{"compound": "Ba3Fe2RhO9", "space_group": "P63mc", "method": "r2SCAN+U shifted to the HSE06 gap", "index of refraction at 589 nm for light polarized perpendicular to the c-axis": 3.08, "nc(589 nm)": 2.72}
{"compound": "C30H30CoF6N6O2", "space_group": "P-1", "method": "r2SCAN+rVV10 shifted to the HSE06 gap", "index of refraction at 589 nm for light polarized 47° from the c-axis": 1.64, "n(589 nm) at 47° from the b axis": 1.68, "refractive index at 589 nm in a direction 37° from the a axis": 1.84}
{"compound": "Co4(C2O4)(PO4)2·2H2O", "space_group": "P21/c", "method": "r2SCAN+U+rVV10 shifted to the HSE06 gap", "refractive index at 589 nm in a direction 6° from the a axis": 1.70, "refractive index along the b axis at 589 nm": 1.72, "refractive index n for 589 nm light polarised almost normal to the a–b plane": 1.79}
{"compound": "C10H7Br2NO2", "space_group": "P-1", "method": "r2SCAN+rVV10 shifted to the HSE06 gap", "n(589 nm) at 26° from the b axis": 1.56, "refractive index at 589 nm in a direction 9° from the a axis": 2.00, "index of refraction at 589 nm for light polarized 23° from the c-axis": 2.13}
{"compound": "CH3NdO7S", "space_group": "P41", "method": "r2SCAN+rVV10 shifted to the HSE06 gap", "index of refraction at 589 nm for light polarized perpendicular to the c-axis": 1.68, "nc(589 nm)": 1.66}
{"compound": "Cu2GeSe2S", "space_group": "Cmc21", "method": "r2SCAN shifted to the HSE06 gap", "refractive index na at 589 nm": 3.19, "refractive index along the b axis at 589 nm": 3.04, "nc(589 nm)": 2.79}
{"compound": "VCs3O3Se", "space_group": "P21/m", "method": "r2SCAN+rVV10 shifted to the HSE06 gap", "refractive index along the b axis at 589 nm": 1.93, "index of refraction at 589 nm for light polarized 50° from the c-axis": 1.93, "refractive index at 589 nm in a direction 40° from the a axis": 2.04}
{"compound": "C9H7BrCl3N3", "space_group": "P21", "method": "r2SCAN+rVV10 shifted to the HSE06 gap", "refractive index along the b axis at 589 nm": 1.66, "refractive index at 589 nm in a direction 34° from the a axis": 1.92, "index of refraction at 589 nm for light polarized 13° from the c-axis": 2.05}
{"compound": "Ca2Na3SbS6", "space_group": "C2/m", "method": "r2SCAN shifted to the HSE06 gap", "index of refraction at 589 nm for light polarized 37° from the c-axis": 2.48, "refractive index at 589 nm in a direction 18° from the a axis": 2.74, "refractive index along the b axis at 589 nm": 2.75}
{"compound": "Sn2MnCaBr8", "space_group": "P2/m", "method": "r2SCAN+U+rVV10 shifted to the HSE06 gap", "refractive index along the b axis at 589 nm": 2.25, "refractive index at 589 nm in a direction 35° from the a axis": 2.26, "index of refraction at 589 nm for light polarized 35° from the c-axis": 2.28}
{"compound": "PuRa2S6", "space_group": "P42/nmc", "method": "r2SCAN+rVV10 shifted to the HSE06 gap", "index of refraction at 589 nm for light polarized perpendicular to the c-axis": 2.63, "nc(589 nm)": 2.08}
{"compound": "SnKCsF4", "space_group": "I4mm", "method": "r2SCAN+rVV10 shifted to the HSE06 gap", "index of refraction at 589 nm for light polarized perpendicular to the c-axis": 1.66, "nc(589 nm)": 1.59}
{"compound": "RbHSeO4", "space_group": "P1", "method": "r2SCAN shifted to the HSE06 gap", "n(589 nm) at 23° from the b axis": 1.59, "index of refraction at 589 nm for light polarized 35° from the c-axis": 1.60, "refractive index at 589 nm in a direction 53° from the a axis": 1.62}
{"compound": "AgC3N2H6S", "space_group": "P-1", "method": "r2SCAN+rVV10 shifted to the HSE06 gap", "n(589 nm) at 31° from the b axis": 1.73, "index of refraction at 589 nm for light polarized 47° from the c-axis": 1.78, "RI at 589 nm (almost normal to the bc plane)": 2.11}
{"compound": "AgRuO3", "space_group": "R-3", "method": "r2SCAN shifted to the HSE06 gap", "index of refraction at 589 nm for light polarized perpendicular to the c-axis": 4.17, "nc(589 nm)": 3.44}
{"compound": "IrKCsF6", "space_group": "P312", "method": "r2SCAN shifted to the HSE06 gap", "index of refraction at 589 nm for light polarized perpendicular to the c-axis": 1.48, "nc(589 nm)": 1.46}
{"compound": "PuAcBaO6", "space_group": "P-31c", "method": "r2SCAN shifted to the HSE06 gap", "index of refraction at 589 nm for light polarized perpendicular to the c-axis": 2.21, "nc(589 nm)": 2.04}
{"compound": "Bi2Sr5O2", "space_group": "P4/mmm", "method": "r2SCAN+rVV10 shifted to the HSE06 gap", "index of refraction at 589 nm for light polarized perpendicular to the c-axis": 3.20, "nc(589 nm)": 3.13}
{"compound": "UKSe3S", "space_group": "P21/m", "method": "r2SCAN+rVV10 shifted to the HSE06 gap", "refractive index at 589 nm in a direction 32° from the a axis": 2.95, "n(589 nm) at 12° from the b axis": 3.39, "index of refraction at 589 nm for light polarized 11° from the c-axis": 4.41}
{"compound": "PaMn2Na3Te6", "space_group": "C2/m", "method": "r2SCAN+rVV10 shifted to the HSE06 gap", "RI (λ = 589 nm, ⊥ ab plane)": 3.05, "refractive index along the b axis at 589 nm": 4.25, "refractive index na at 589 nm": 4.58}
{"compound": "Cu2SiTe3", "space_group": "Cc", "method": "r2SCAN+rVV10 shifted to the HSE06 gap", "index of refraction at 589 nm for light polarized 9° from the c-axis": 2.95, "refractive index along the b axis at 589 nm": 3.26, "RI at 589 nm (almost normal to the bc plane)": 3.71}
{"compound": "TaO2", "space_group": "I41/a", "method": "r2SCAN shifted to the HSE06 gap", "index of refraction at 589 nm for light polarized perpendicular to the c-axis": 2.31, "nc(589 nm)": 3.08}
{"compound": "CdBa3Si2O8", "space_group": "P-3m1", "method": "r2SCAN shifted to the HSE06 gap", "index of refraction at 589 nm for light polarized perpendicular to the c-axis": 1.81, "nc(589 nm)": 1.85}
{"compound": "TiSrCsBr6", "space_group": "P1", "method": "r2SCAN+U+rVV10 shifted to the HSE06 gap", "refractive index at 589 nm in a direction 21° from the a axis": 1.90, "n(589 nm) at 50° from the b axis": 1.93, "index of refraction at 589 nm for light polarized 29° from the c-axis": 1.96}